DFT results

Compound; System; Theory; Remark; ¹¹⁵In C_Q [MHz]
a-InGaZnO4 obtained at a quenching rate of 3 K ps⁻¹; In atom (bonded to 6 O at 2.06 to 2.23 Å), no defects, quench #2; LAK on r²SCAN geometries; "such values missed their lab check, which had only other elements; a learned potential made the glass; the sign means little, as η is near 1"; -169